Computed values

crystal; space group; functional; result
Mo6W3Nb; No. 11; r2SCAN; "electrons per atom (filled shells, Nb 4d) 4.1; band centre from the Fermi level (filled shells, Nb 4d) -2.56 eV; electrons per atom (filled shells, W 5d) 4.8; band centre from the Fermi level (filled shells, W 5d) -3.01 eV; electrons per atom (filled shells, Mo 4d) 5.2; band centre from the Fermi level (filled shells, Mo 4d) -2.84 eV"
PtPdRhSb; No. 129; r2SCAN; "electrons per atom (filled shells, Sb 5s) 1.5; band centre from the Fermi level (filled shells, Sb 5s) -10.81 eV; electrons per atom (filled shells, Sb 5p) 3.1; band centre from the Fermi level (filled shells, Sb 5p) -5.13 eV"
InAu3Pd; No. 63; r2SCAN; "electrons per atom (filled shells, Pd 4d) 9.4; band centre from the Fermi level (filled shells, Pd 4d) -2.70 eV; electrons per atom (filled shells, Au 5d) 9.7; band centre from the Fermi level (filled shells, Au 5d) -4.54 eV; electrons per atom (filled shells, In 5s) 1.2; band centre from the Fermi level (filled shells, In 5s) -6.24 eV"
α-Tb2Si2O7; -; r2SCAN; "electrons per atom (filled shells, Tb 5d) 1.1; band centre from the valence band top (filled shells, Tb 5d) -3.16 eV; electrons per atom (filled shells, Si 3p) 0.9; band centre from the valence band top (filled shells, Si 3p) -4.29 eV; electrons per atom (filled shells, O 2p) 5.0; band centre from the valence band top (filled shells, O 2p) -2.65 eV"
C9H14N2O2; No. 2; r2SCAN+rVV10; "electrons per atom (filled shells, N 2p) 3.9; band centre from the valence band top (filled shells, N 2p) -4.97 eV"
La4O4Se3; No. 38; r2SCAN; "electrons per atom (filled shells, La 5d) 1.3; band centre from the valence band top (filled shells, La 5d) -3.00 eV; electrons per atom (filled shells, La 4f) 0.2; band centre from the valence band top (filled shells, La 4f) -2.23 eV; electrons per atom (filled shells, O 2p) 4.7; band centre from the valence band top (filled shells, O 2p) -2.83 eV"
Ta2Co2Au; P4/mbm; r2SCAN; "electrons per atom (filled shells, Ta 5d) 4.1; band centre from the Fermi level (filled shells, Ta 5d) -2.95 eV; electrons per atom (filled shells, Co 3d) 7.8; band centre from the Fermi level (filled shells, Co 3d) -2.37 eV; electrons per atom (filled shells, Au 5d) 9.5; band centre from the Fermi level (filled shells, Au 5d) -5.43 eV"
Y2Pd5Sn2; P4/mmm; r2SCAN; "electrons per atom (filled shells, Sn 5p) 2.9; band centre from the Fermi level (filled shells, Sn 5p) -3.21 eV"
NiNb2Te5; No. 63; r2SCAN+rVV10; "electrons per atom (filled shells, Ni 3d) 8.9; band centre from the Fermi level (filled shells, Ni 3d) -2.06 eV; electrons per atom (filled shells, Nb 4d) 4.3; band centre from the Fermi level (filled shells, Nb 4d) -2.64 eV; electrons per atom (filled shells, Te 5s) 1.8; band centre from the Fermi level (filled shells, Te 5s) -11.40 eV"
ScPd4Ga3; R-3m; r2SCAN; "electrons per atom (filled shells, Sc 3d) 1.7; band centre from the Fermi level (filled shells, Sc 3d) -2.96 eV; electrons per atom (filled shells, Pd 4d) 9.3; band centre from the Fermi level (filled shells, Pd 4d) -3.76 eV; electrons per atom (filled shells, Ga 4s) 1.1; band centre from the Fermi level (filled shells, Ga 4s) -7.41 eV"
Nb2Se2IBr; No. 44; r2SCAN+rVV10; "electrons per atom (filled shells, Br 4p) 5.3; band centre from the valence band top (filled shells, Br 4p) -4.16 eV"
Nd(NO3)(SO4)·3H2O; P21/m; r2SCAN+rVV10; "electrons per atom (filled shells, N 2p) 1.8; band centre from the valence band top (filled shells, N 2p) -7.90 eV; electrons per atom (filled shells, H 1s) 0.4; band centre from the valence band top (filled shells, H 1s) -6.64 eV; electrons per atom (filled shells, Nd 5d) 1.1; band centre from the valence band top (filled shells, Nd 5d) -3.62 eV"
AuGe2S2; No. 12; r2SCAN+rVV10; "electrons per atom (filled shells, Au 5d) 9.6; band centre from the Fermi level (filled shells, Au 5d) -4.57 eV; electrons per atom (filled shells, Ge 4s) 1.5; band centre from the Fermi level (filled shells, Ge 4s) -8.36 eV; electrons per atom (filled shells, Ge 4p) 2.4; electrons per atom (filled shells, S 3p) 4.4"
COSCl2; P21/c; r2SCAN+rVV10; "electrons per atom (filled shells, C 2p) 1.8; band centre from the valence band top (filled shells, C 2p) -5.78 eV; electrons per atom (filled shells, O 2p) 4.5; band centre from the valence band top (filled shells, O 2p) -4.05 eV; electrons per atom (filled shells, S 3p) 3.5; band centre from the valence band top (filled shells, S 3p) -3.03 eV"
CuPbO2Cl; No. 63; r2SCAN+U; "electrons per atom (filled shells, Pb 6s) 1.9; band centre from the valence band top (filled shells, Pb 6s) -5.69 eV; electrons per atom (filled shells, Pb 6p) 0.9; band centre from the valence band top (filled shells, Pb 6p) -3.01 eV; electrons per atom (filled shells, Cu 3d) 9.0; band centre from the valence band top (filled shells, Cu 3d) -4.37 eV"
HfInRbF6; No. 163; r2SCAN; "electrons per atom (filled shells, Rb 4p) 6.0; band centre from the valence band top (filled shells, Rb 4p) -9.43 eV; electrons per atom (filled shells, In 5s) 1.8; band centre from the valence band top (filled shells, In 5s) -1.34 eV; electrons per atom (filled shells, In 5p) 0.4; band centre from the valence band top (filled shells, In 5p) -4.22 eV"
Sn4Rh3NiBa2; No. 115; r2SCAN; "electrons per atom (filled shells, Ba 5p) 6.0; band centre from the Fermi level (filled shells, Ba 5p) -13.31 eV; electrons per atom (filled shells, Ni 3d) 9.0; band centre from the Fermi level (filled shells, Ni 3d) -1.52 eV; electrons per atom (filled shells, Rh 4d) 8.6; band centre from the Fermi level (filled shells, Rh 4d) -2.14 eV"
InCs2P; No. 38; r2SCAN+rVV10; "electrons per atom (filled shells, Cs 5p) 5.9; band centre from the valence band top (filled shells, Cs 5p) -10.03 eV; electrons per atom (filled shells, In 5s) 1.5; band centre from the valence band top (filled shells, In 5s) -4.58 eV; electrons per atom (filled shells, In 5p) 1.9; electrons per atom (filled shells, P 3p) 4.2"
NH9P2O8; No. 14; r2SCAN+rVV10; "electrons per atom (filled shells, N 2p) 4.2; band centre from the valence band top (filled shells, N 2p) -6.37 eV; electrons per atom (filled shells, H 1s) 0.4; band centre from the valence band top (filled shells, H 1s) -6.77 eV; electrons per atom (filled shells, P 3p) 1.1; band centre from the valence band top (filled shells, P 3p) -5.10 eV"
Rb2Sc2ZrS6; C2/m; r2SCAN+rVV10; "electrons per atom (filled shells, Rb 4p) 6.0; band centre from the valence band top (filled shells, Rb 4p) -10.48 eV; electrons per atom (filled shells, Sc 3d) 1.6; electrons per atom (filled shells, Zr 4d) 2.5; electrons per atom (filled shells, S 3p) 4.9; band centre from the valence band top (filled shells, S 3p) -1.98 eV"
CoYCsBr6; No. 5; r2SCAN+U+rVV10; "electrons per atom (filled shells, Cs 5p) 6.0; band centre from the valence band top (filled shells, Cs 5p) -6.65 eV; electrons per atom (filled shells, Y 4d) 1.6; electrons per atom (filled shells, Co 3d) 7.3; band centre from the valence band top (filled shells, Co 3d) -3.13 eV; electrons per atom (filled shells, Br 4p) 5.5"
Re3CsS4Br2; No. 14; r2SCAN+rVV10; "electrons per atom (filled shells, Cs 5p) 6.0; band centre from the valence band top (filled shells, Cs 5p) -7.39 eV; electrons per atom (filled shells, Re 5d) 5.5; band centre from the valence band top (filled shells, Re 5d) -2.99 eV; electrons per atom (filled shells, S 3p) 4.4; band centre from the valence band top (filled shells, S 3p) -3.05 eV"
Ga3RhLa2; No. 69; r2SCAN; "electrons per atom (filled shells, Ga 4s) 1.1; band centre from the Fermi level (filled shells, Ga 4s) -6.41 eV; electrons per atom (filled shells, Ga 4p) 2.1; band centre from the Fermi level (filled shells, Ga 4p) -2.18 eV"
Au6Cu6La; No. 71; r2SCAN; "electrons per atom (filled shells, Au 5d) 9.7; band centre from the Fermi level (filled shells, Au 5d) -4.74 eV"